Mo(321): MoO2(acac)* -> MoO2* + acac*, acac: acetylacetonate / harmonic transition-state theory on optB88-vdW//rev-vdW-DF2 (remark: the same calculation in rev-vdW-DF2 missed its lab check on barriers; a lower path, on which other bonds change too, may exist; a much lower path may exist) / log10 of the forward rate constant in s⁻¹ (200 °C) -2.8 / log10 of the forward rate constant in s⁻¹ (300 °C) 0.3 / log10 of the forward rate constant in s⁻¹ (400 °C) 2.4 / log10 of the backward rate constant in s⁻¹ (300 °C, per site at unit coverages) -7.2